* LaPtGe [I41md, no. 109], r2SCAN-optimized geometry: r2SCAN + Boltzmann transport with a constant mean free path (remark: this method missed its lab check) apparent carrier concentration from the magnitude of the mean Hall coefficient at 295 K 2.93 ×10²² cm⁻³, Hall-effect mobility at 295 K per nm of carrier mean free path 0.960 cm²/Vs
* aqueous species ZnF3(H2O)2⁻, trigonal bipyramidal, spin multiplicity 1: ωB97M-V/SMD//B3LYP-D4 with no outer waters Zn–F Wiberg bond index 0.16, WBI for the Zn–O_water bond 0.08
* gaseous ZrF2Cl2, name: dichlorodifluorozirconium: ωB97M-V//ωB97X-D3(BJ) Cl 3p contribution to the orbital from which the electron is removed in vertical ionisation 98 %, rms radius of the orbital vacated by ionization without geometry relaxation 2.2 Å
* yttrium monosilicide [Cmcm, no. 63], yttrium self-interstitial, interstitial void site, not a split interstitial, lowest-energy configuration found: RPBE + dilute-defect thermodynamics with r2SCAN vibrations (remark: not checked against measurements) log10 of the equilibrium defect concentration per lattice site at 400 °C in the stoichiometric crystal -46.2, log10 of the equilibrium defect concentration per lattice site at 400 °C with 0.2 at.% excess Si -53.3, log10 of the equilibrium defect concentration per lattice site at 400 °C with 0.2 at.% excess Y -34.8
* wurtzite gallium mononitride, defect pair of hydrogen at an interstitial site and gallium-site calcium, M_tot = 1 μ_B at q = +1, M_tot = 0 μ_B at q = 0: HISS (remark: such values missed their lab check) vertical luminescence energy for conduction-band electron capture, initial defect charge +1 2.89 eV, Franck-Condon photoionization energy for hole release from charge +1 1.17 eV
* β-Si3N4(0001) with 6.0 NH2/nm² and 6.0 NH/nm², band of the umbrella of CH3 bonded to N (mixed with the antisymmetric deformation of CH3 bonded to Si; 2 modes per cell) at the reacting site after the step N-H* + SiMe3(NMe2) → N-SiMe2(NMe2)* + CH4, 1.5 nm² supercell: rev-vdW-DF2 (remark: not checked against measurements; the product may have lower forms) out-of-plane IR intensity per cell 1.3 km/mol
* reaction Mo(Cp)* → Mo(cyclo[CCHCHCHCH])* + H* on Si-terminated Mo3Si(110): rev-vdW-DF2 (remark: this method puts whole depositions too far uphill) reaction energy E_rxn, non-interacting separate adsorbates 0.55 eV
* single gas-phase pair of neutral V and W atoms, tungsten projectile, vanadium target at rest, energies in the laboratory system, classical scattering by the repulsive branch of the lowest state identified: scalar-relativistic r2SCAN (remark: not checked against measurements) nuclear stopping cross-section εn at an incident energy of 461 eV 598 eV Å², nuclear stopping cross-section εn at an incident energy of 1383 eV 1200 eV Å², nuclear stopping cross-section εn at an incident energy of 4609 eV 2340 eV Å², nuclear stopping cross-section εn at an incident energy of 13827 eV 3810 eV Å²
* amorphous indium zinc oxide with an atomic In:Zn ratio of 1:5, O atom (bonded to 2 In and 3 Zn at 1.99 to 2.60 Å), defect-free, melt-quenched sample 1: HSE06 on r2SCAN geometries (remark: such values missed their lab check; a learned potential made the glass; the sign means little, as η is near 1) ¹⁷O NMR quadrupolar coupling parameter C_Q -2.97 MHz
* breaking of the Si-N bond by OH⁻(aq) in SiN_x modeled as the cluster Si(NH2)F2-NHSiH3, microsolvated by 3 extra waters, 1 mol/L etchant, associative route: DLPNO-CCSD(T)/CBS//B3LYP-D4 plus ωB97M-V/SMD solvation (remark: this method missed its lab check) Gibbs free energy of the product complex relative to the separated reactants at 25 °C -63.7 kJ/mol
* Σ19 (116)[1-10] symmetric tilt grain boundary in CsCl-type RuAl: r²SCAN (remark: not checked against measurements) interfacial energy of the grain boundary 1.56 J m⁻², interfacial excess volume per unit area 0.20 Å
* O on N's site beside a vacancy of N in free-standing monolayer h-BN: r2SCAN+rVV10 ground-state charge for electron chemical potential at midgap 0.00 e
* rhodium aluminide [Pm-3m, no. 221], aluminum vacancy: RPBE + transition-state theory with r2SCAN vibrations (remark: the same calculation in r2SCAN missed its lab check on diffusion in compounds) log10 of the defect diffusion coefficient in cm²/s at 300 °C -18.4
* solid Zn(C8H14NO2)2 (C8H14NO2 has SMILES CCCN=C(C)C=C([O-])OC), P-1 molecular crystal with 2 formula units in the primitive unit cell: r2SCAN+rVV10//rev-vdW-DF2 (remark: the same calculation in rev-vdW-DF2 missed its lab check on differences between like compounds) sublimation energy excluding zero-point and thermal contributions 155.3 kJ/mol, sublimation enthalpy ΔH_sub at 298 K 151.6 kJ/mol
* Al-terminated θ-CuAl2(001) surface with one Cl adatom per supercell, simulation cell covering 144 Å² of surface: r2SCAN + Boltzmann transport (remark: this method missed its lab check on pure metals) 1 - p (0 for a specular surface) 0.266, Δρ·d per surface, thick-film limit 5.30 μΩ cm nm, σd (diffuse scattering, per defect) 12.0 Å², Δ(ρt) relative to the clean surface, per defect per nm² 2.38 μΩ cm nm
* a-InGaZnO4 obtained at a quenching rate of 3 K ps⁻¹, O atom (bonded to 2 In and 2 Zn; 2.80 Å from the defect) at an O vacancy holding two H (charge +2; as one H on metal and a hydroxyl; the missing O was bonded to 2 In, 1 Ga and 1 Zn; nearest metals Ga at 1.9 Å, Zn at 2.1 Å, In at 2.3 Å, In at 2.5 Å and Zn at 3.3 Å): r²SCAN (remark: not checked against measurements; a learned potential made the glass; without the cell's charged background, about 0.2 eV higher per unit of positive charge; with the core hole its sign may differ) initial-state contribution to the O 1s binding energy shift from the average over O atoms in the defect-free film 0.72 eV, initial-state O 1s core-level shift (CLS) from the same atom's binding energy in the pristine structure 0.39 eV
* aqueous half-reaction [MoO(OH)(H2O)4]²⁺ + H⁺ + e⁻ ⇌ [MoO(H2O)5]²⁺: ωB97M-V/C-PCM//B3LYP-D4 with no outer waters (remark: the same calculation in ωB97M-V/SMD missed its lab check) standard reduction potential E° versus the standard hydrogen electrode 0.61 V
* elementary step *SiF3 → *SiF2 + *F on the Ni/Si-terminated (010) facet of NiSi in the cell setting with b < a < c: rev-vdW-DF2 (remark: not checked against measurements) reaction energy E_rxn, non-interacting separate adsorbates -0.31 eV
* SiH3Cl(ads) → SiH3(ads) + Cl(ads) on Si-terminated PtSi(011) (axes b < a < c): rev-vdW-DF2 (remark: not checked against measurements) reaction energy E_rxn, non-interacting separate adsorbates -1.37 eV
* carbon [Fd-3m, no. 227], interstitial tungsten diffusion, path: the lowest for long-range travel, charge 0: PBEsol (remark: a rival form or path lies close; the same calculation in r2SCAN missed its lab check) migration volume (positive if pressure raises the barrier) 2.9 Å3, strain derivative of the migration barrier for biaxial strain in the (001) plane (tensile positive), minimum over orientations -234 meV/%, strain derivative of the migration barrier for biaxial strain in the (001) plane (tensile positive), maximum over orientations 49 meV/%, lowest (signed) strain coefficient of the migration energy among orientations, under uniaxial tension along [110] -326 meV/%, maximum strain derivative of the migration barrier over orientations, uniaxial stress along [110] (tensile strain positive) 374 meV/%
* SiC [P63mc], Sc on Si's site at the single Shockley stacking fault (3,1) on (0001), 4H polytype, Zhdanov numbers counted towards the Si face, charge -1: r2SCAN (VASP) (remark: not checked against measurements; uncertain by about 0.005 eV from the potential step across the fault) energy change on moving the guest from a bulk cubic site on its lower-energy side of the polar fault to the site nearest the fault plane (negative if bound) 0.223 eV, energy change on moving the guest from a bulk cubic site on its lower-energy side of the polar fault to the lowest-energy site near the fault (negative if bound) -0.045 eV
* monoclinic HfO2 [P21/c], P on O's site, on the O site with 3 Hf neighbours at a mean 2.08 Å, net spin 0 μB at charge +1 and 1 μB at charge 0: HSE06 (remark: it has rearranged away from the named sites; one charge is never the lowest (negative U)) (0/+1) charge transition level above the VBM 3.72 eV, (0/+1) charge transition level below the CBM 2.00 eV
* gas-phase dissociative electron attachment e⁻ + Mg(OEt) → Mg + OEt⁻: r2SCAN-D4//ωB97X-D3(BJ) (remark: not checked against measurements) thermochemical threshold Eth(0 K) 1.06 eV
* gaseous FeCpCl, name: chloro(cyclopentadienyl)iron: B2GP-PLYP-D3(BJ)//ωB97X-D3(BJ) (remark: not checked against measurements; a ground state's spin is unsure) adiabatic ionization energy (AIE) 8.57 eV
* cyclo[C(CHCH)CHCHCHCH] adsorbed on Al/Co-terminated CoAl(110): RPBE//rev-vdW-DF2 (remark: the same calculation in rev-vdW-DF2 missed its lab check) formation energy with CH4(g) and H2(g) as reference states 9.02 eV
* adsorbed CH3C(CH)NC(CH3)N on Al/Ni-terminated NiAl(110): RPBE//rev-vdW-DF2 (remark: the same calculation in rev-vdW-DF2 missed its lab check) energy of formation from CH4(g), NH3(g) and H2(g) 7.53 eV
* wurtzite ZnO [P63mc], Na on Zn's site, charge -1, atom: Zn with 4 O at 1.91 to 1.99 Å, 3.2 Å from the defect: HSE06 ΔSCF on r2SCAN geometries (remark: such values missed their lab check, which had only other elements) Zn 2p core-electron binding energy shift (ΔCEBE) relative to the pristine lattice -0.55 eV
* Ta,N-codoped t-ZrO2 (P42/nmc) with 12.5% Ta on the cation sublattice and 6.25% N on the anion sublattice, zero external stress, random alloy modelled by one Zr28Ta4O60N4 SQS: HSE06 (remark: not checked against measurements) short lattice constant of the pseudocubic cell 5.070 Å, pseudocubic lattice parameter bpc, with apc ≤ bpc ≤ cpc 5.076 Å, longest pseudocubic lattice parameter 5.252 Å
* reaction of the OH⁻ anion with In(OH)2(H2O)–NH2 (model compound for InN) that cleaves the In–N linkage in water, microsolvated by 3 additional H2O, c(etchant) = 1 mol/L, bond hydrolysis: PBE0-D3(BJ)/SMD//B3LYP-D4 (remark: this method missed its lab check; the metal has fewer neighbors than in many solids, so may react far more easily than its film; the metal may hold too few waters; ωB97M-V's barriers on metals are below measured ones) Gibbs energy of activation at 25 °C taken as the largest increase from the reactants or any preceding minimum 24.9 kJ/mol, common logarithm of the transition-state theory (TST) rate per bond per second in 1 molar etchant at 25 °C 8.4
* elementary step *AlI + *H → *Al + *HI over Mo(321): harmonic transition-state theory on rev-vdW-DF2 (remark: this method missed its lab check on barriers; no saddle, and the path may rise further) log10 of the forward rate constant in s⁻¹ at 200 °C, per site at unit coverages -8.9, log10 of the forward rate constant in s⁻¹ at 300 °C, per site at unit coverages -5.0, log10 of the forward rate constant in s⁻¹ at 400 °C, per site at unit coverages -2.2
* reaction CoCp(CO)2* → CoCp(CO)* + CO* on Co/Si-terminated CoSi(100): r2SCAN+rVV10//rev-vdW-DF2 (remark: this method puts whole depositions too far uphill; the slab's lower magnetic state isn't used) reaction energy E_rxn, non-interacting separate adsorbates -1.41 eV
* amorphous SiO2 with 4.1 OH per 100 Å² of surface, tetrakis(ethylmethylamido)hafnium adsorbed on a full inhibitor layer of (dimethylamino)trimethylsilane (bound by SiMe3(NMe2) + H* → SiC3H9* + C2H7N; 2.8 per nm²), 1.45 nm² surface unit cell: transition-state theory on HSE06-D3(BJ)//r2SCAN+rVV10 (remark: not checked against measurements; one patch of a glass that a learned potential made; the slab has a lower form; with estimated vibrations) decadic logarithm of the molecular desorption rate constant in s⁻¹ at 150 °C 12.6